Simulation summary

Q: What does PBEsol give for N at a vacancy of Ir near Ir on Al's site in IrAl (space group Pm-3m, #221) (remark: not checked against measurements; may not be converged with the cell's size)?
A: The formation energy relative to that of interstitial N next to a vacancy of Al is -0.97 eV.